formula	system	functional	remark	result
bare TiN(100)	reaction C6H18NSi2* → CH3* + C5H15NSi2* at a full inhibitor layer of hexamethyldisilazane (bound by SiMe3(NHSiMe3) → Si2C6H18N* + ½ H2; 1.7 per nm²), 1.78 nm² cell	transition-state theory on r²SCAN+rVV10	this method missed its lab check on layers' densities and losses; an unconfirmed saddle; faster ways of decomposing weren't searched; the product can fall back, so it assumes a further step that takes 1 s; the products may lie far above their lowest places; the saddle may be that of another motion; with estimated vibrations	log10 of the net rate per site in s⁻¹, ignoring competing reactions (150 °C) -9.7; log10 of the net rate per site in s⁻¹, ignoring competing reactions (250 °C) -7.8; log10 of the net rate per site in s⁻¹, ignoring competing reactions (350 °C) -6.6; log10 of the net rate per site in s⁻¹, ignoring competing reactions (450 °C) -5.7
amorphous HfO<sub>2</sub> with 6.7 OH/nm²	inhibitor layer of benzoic acid (bound by PhCOOH + OH* → C7H5O2* + H2O), A = 1.19 nm² per cell	HSE06-D3(BJ)//r²SCAN+rVV10	r2SCAN+rVV10 missed its lab check on layers' densities and losses; one patch of a glass that a learned potential made	reaction energy per added molecule (from 0 to 0.8 per nm²) -0.78 eV
NH<sub>2</sub>/NH-terminated amorphous Si<sub>3</sub>N<sub>4</sub> (4.3 NH<sub>2</sub>/nm², 4.3 NH/nm²)	reaction Ir(MeCp)(chd) → Ir(MeCp)* + chd (Ir(MeCp)(chd) = (1,3-cyclohexadiene)(methylcyclopentadienyl)iridium), in-plane cell area 1.16 nm², pressure of the gas 10 Pa	transition-state theory on optB88-vdW//r²SCAN+rVV10	r2SCAN+rVV10 missed its lab check on sticking probabilities; a higher saddle may lie on the way; a lower path may exist; its edge-sharing tetrahedra may be unusually reactive; one patch of a glass that a learned potential made; the saddle covers only part of the step; the slab has a lower form; with estimated vibrations	log10 of the net rate per site in s⁻¹, ignoring competing reactions (150 °C) -24.4; log10 of the net rate per site in s⁻¹, ignoring competing reactions (250 °C) -20.2; log10 of the net rate per site in s⁻¹, ignoring competing reactions (350 °C) -17.3; log10 of the net rate per site in s⁻¹, ignoring competing reactions (450 °C) -15.2
bare ruthenium(0001)	reaction C2H5S* → C2H5* + S* at a full inhibitor layer of ethanethiol (bound by EtSH → C2H5S* + ½ H2; 6.3 per nm²), A = 1.57 nm² per cell	transition-state theory on rev-vdW-DF2//r²SCAN+rVV10	r2SCAN+rVV10 missed its lab check on layers' densities and losses; its electronic state is in doubt; the loss may only thin the layer; the product can fall back, so it assumes a further step that takes 1 s; the products may lie far above their lowest places; with estimated vibrations	log10 of the net rate per site in s⁻¹, ignoring competing reactions (150 °C) 0.4; log10 of the net rate per site in s⁻¹, ignoring competing reactions (250 °C) 0.2; log10 of the net rate per site in s⁻¹, ignoring competing reactions (350 °C) 0.1; log10 of the net rate per site in s⁻¹, ignoring competing reactions (450 °C) 0.1
methylated amorphous SiO2 (a model of SiOCH), with 2.8 Si-CH3 and 1.4 OH per nm², carrying the product of Mo(CO)6 → Mo(CO)5* + CO	reaction Mo(CO)5* + H2 → Mo(CO)4(H2)* + CO, 1.45 nm² cell, gas at 10 Pa	transition-state theory on rev-vdW-DF2//r²SCAN+rVV10	not checked against measurements; one patch of a glass that a learned potential made; the ligand could probably leave far faster unaided; the slab may have a lower form	log10 of the rate constant of the reaction from the adsorbed state in s⁻¹ (250 °C) 1.0
bare tungsten(110)	reaction AlCl3 → AlCl2* + Cl* at a full inhibitor layer of butanethiol (bound by BuSH → C4H9S* + ½ H2; 6.1 per nm²), less one molecule per cell,, in-plane cell area 1.48 nm², pressure of the gas 10 Pa	transition-state theory on r²SCAN+rVV10	not checked against measurements; from a constrained structure, not a true saddle; the inhibitors move aside, over an unknown barrier; the rate leaves out the wait in a deeper state, so may be far too fast; the reference layer relaxed to a lower form; the top may be a constrained point on the way into the layer; with estimated vibrations	log10 of the prefactor of the reaction from the adsorbed state in s⁻¹ (250 °C) 12.1; log10 of the rate constant of the reaction from the adsorbed state in s⁻¹ (250 °C) 3.5
hydroxylated (0001) surface of hexagonal La<sub>2</sub>O<sub>3</sub> with 10.0 OH groups per nm²	tricarbonyl(trimethylenemethane)ruthenium adsorbed on a full inhibitor layer of butanethiol (bound by BuSH + OH* → C4H9S* + H2O; 5.8 per nm²), less one molecule per cell,, A = 1.20 nm² per cell	rev-vdW-DF2//r²SCAN+rVV10	not checked against measurements; the slab has a lower form; the surface has many forms, and lower ones may exist	molecular adsorption energy (negative if bound) -0.58 eV
amorphous MoO3 with 4.1 OH per nm² (a model of molybdenum's native oxide), carrying the product of O-H* + Ru(EtCp)2 → O-Ru(EtCp)* + EtCpH	reaction Ru(EtCp)* + H2 → RuH(EtCp)* + H* (with that H on an atom that held the fragment), in-plane cell area 1.46 nm², pressure of the gas 10 Pa	transition-state theory on rev-vdW-DF2//r²SCAN+rVV10	not checked against measurements; from a constrained structure, not a true saddle; its electronic state is in doubt; one patch of a glass that a learned potential made; the product can fall back, so it assumes a further step that takes 1 s; the reference surface relaxed to a lower form; with estimated vibrations	log10 of the net rate per site in s⁻¹, ignoring competing reactions (150 °C) -12.1; log10 of the net rate per site in s⁻¹, ignoring competing reactions (250 °C) -11.8; log10 of the net rate per site in s⁻¹, ignoring competing reactions (350 °C) -11.5; log10 of the net rate per site in s⁻¹, ignoring competing reactions (450 °C) -11.4
amorphous TiO₂ with an OH density of 4.1 nm⁻² and an adsorbed O-Mo(CO)₃(cht·H)* left by O-H* + Mo(cht)(CO)₃	reaction Mo(CO)3(cht·H)* + H2 → MoH(CO)3* + cht·H2, 1.46 nm² cell, gas at 10 Pa	transition-state theory on r²SCAN+rVV10	not checked against measurements; one patch of a glass that a learned potential made; with estimated vibrations	log10 of the net rate per site in s⁻¹, ignoring competing reactions (150 °C) -9.9; log10 of the net rate per site in s⁻¹, ignoring competing reactions (250 °C) -7.5; log10 of the net rate per site in s⁻¹, ignoring competing reactions (350 °C) -5.9; log10 of the net rate per site in s⁻¹, ignoring competing reactions (450 °C) -4.7
H-terminated Si(110) (one H per top-layer Si atom)	reaction Si-H* + Hf(MeCp)2Me(OMe) → Si-Hf(MeCp)2(OMe)* + CH4 (Hf(MeCp)2Me(OMe) = methoxo(methyl)bis(methylcyclopentadienyl)hafnium), in-plane cell area 1.25 nm², pressure of the gas 10 Pa	transition-state theory on rev-vdW-DF2//r²SCAN+rVV10	this method missed its lab check on sticking probabilities	log10 of the net rate per site in s⁻¹, ignoring competing reactions (150 °C) -13.4; log10 of the net rate per site in s⁻¹, ignoring competing reactions (250 °C) -11.3; log10 of the net rate per site in s⁻¹, ignoring competing reactions (350 °C) -9.9; log10 of the net rate per site in s⁻¹, ignoring competing reactions (450 °C) -8.8
amorphous Al<sub>2</sub>O<sub>3</sub> with 7.2 OH/nm²	bis(tert-butylimido)bis(dimethylamido)molybdenum adsorbed on a full inhibitor layer of acetic acid (bound by AcOH + OH* → C2H3O2* + H2O; 5.4 per nm²), A = 1.11 nm² per cell	optB88-vdW//r²SCAN+rVV10	not checked against measurements; crowded by its periodic images; one patch of a glass that a learned potential made; the reference layer relaxed to a lower form; the slab has a lower form	molecular adsorption energy (negative if bound) -1.14 eV
bare NiSi(010) slab cut from the Pnma cell with b as its shortest edge	reaction Hf(NMe2)4 → Hf(NMe2)3* + NMe2* (Hf(NMe2)4 = tetrakis(dimethylamido)hafnium) at a full inhibitor layer of aniline (bound by aniline → C6H6N* + H*; 2.7 per nm²), in-plane cell area 1.13 nm², pressure of the gas 10 Pa	transition-state theory on optB88-vdW//r²SCAN+rVV10	not checked against measurements; from a constrained structure, not a true saddle; the slab has a lower form; with estimated vibrations	log10 of the rate constant of the reaction from the adsorbed state in s⁻¹ (250 °C) -18.8
bare CoSi<sub>2</sub>(111) slab with a Si-Co-Si top trilayer	reaction Hf(NMe2)4 → Hf(NMe2)3* + NMe2* (Hf(NMe2)4 = tetrakis(dimethylamido)hafnium) at a full inhibitor layer of aniline (bound by aniline → C6H6N* + H*; 3.6 per nm²), in-plane cell area 1.10 nm², pressure of the gas 10 Pa	transition-state theory on r²SCAN+rVV10	not checked against measurements; a surface atom is drawn up, over an unknown barrier; from a constrained structure, not a true saddle; with estimated vibrations	Arrhenius activation energy of the reaction from the adsorbed state (250 °C) 3.43 eV; log10 of the prefactor of the reaction from the adsorbed state in s⁻¹ (250 °C) 7.4; log10 of the rate constant of the reaction from the adsorbed state in s⁻¹ (250 °C) -25.6; log10 of the reaction probability per collision (250 °C) -38.5
bare platinum(111)	reaction C5H14NSi* → CH2* + C4H12NSi* at a full inhibitor layer of (dimethylamino)trimethylsilane (bound by SiMe3(NMe2) → SiC5H14N* + ½ H2; 1.8 per nm²), A = 1.67 nm² per cell	transition-state theory on r²SCAN+rVV10	this method missed its lab check on layers' densities and losses; the products may lie far above their lowest places; with estimated vibrations	log10 of the reverse rate constant in s⁻¹ (250 °C) 5.7
bare copper(111)	Co(CO)3(NO) adsorbed on a full inhibitor layer of butanethiol (bound by BuSH → C4H9S* + ½ H2; 6.1 per nm²), less one molecule per cell,, in-plane cell area 1.48 nm², pressure of the gas 10 Pa	transition-state theory on optB88-vdW//r²SCAN+rVV10	not checked against measurements; with estimated vibrations	log10 of the equilibrium fractional coverage by the intact molecule, ignoring reactions (250 °C) -7.4
bare cobalt(0001)	bis(ethylcyclopentadienyl)ruthenium adsorbed on a full inhibitor layer of butylphosphonic acid (bound by BuPO3H2 → PC4H10O3* + ½ H2; 5.4 per nm²), less one molecule per cell,, A = 1.47 nm² per cell	transition-state theory on r²SCAN+rVV10	not checked against measurements; with estimated vibrations	log10 of the rate constant of molecular desorption in s⁻¹ (150 °C) 12.4
wz-CoO(0001) with 5.7 bridging OH nm⁻², as a model of the native oxide on cobalt	H2 adsorbed on a full inhibitor layer of bis(dimethylamino)dimethylsilane (bound by SiMe2(NMe2)2 + H* → SiC4H12N* + C2H7N; 2.8 per nm²), A = 1.40 nm² per cell	HSE06-D3(BJ)//r²SCAN+rVV10	r2SCAN+rVV10 missed its lab check on layers' densities and losses	molecular adsorption energy (negative if bound) -0.07 eV
Si<sub>0.5</sub>Ge<sub>0.5</sub>(100) with OH on each dimer's Si and H on its Ge, on alternate sides of the row	reaction Ge-H* + Ru(EtCp)2 → Ge-Ru(EtCp)* + EtCpH (Ru(EtCp)2 = bis(ethylcyclopentadienyl)ruthenium) at a full inhibitor layer of (dimethylamino)trimethylsilane (bound by SiMe3(NMe2) + H* → SiC3H9* + C2H7N; 3.3 per nm²), in-plane cell area 1.22 nm², pressure of the gas 10 Pa	transition-state theory on rev-vdW-DF2//r²SCAN+rVV10	not checked against measurements; a structure isn't fully relaxed; from a constrained structure, not a true saddle; one random arrangement of the alloy; with estimated vibrations	Arrhenius activation energy of the reaction from the adsorbed state (250 °C) 6.56 eV; log10 of the rate constant of the reaction from the adsorbed state in s⁻¹ (250 °C) -49.7; log10 of the reaction probability per collision (250 °C) -64.3